Calculated properties

When LuSbI₆ (space group C2) is calculated with RS-DDH, the theoretical smallest direct gap is 3.603 eV.

We ran M11 on CsK3Cl4 (space group Cmmm) (+3% biaxial strain in the (010) plane) and found that its theoretical smallest direct gap is 10.41 eV.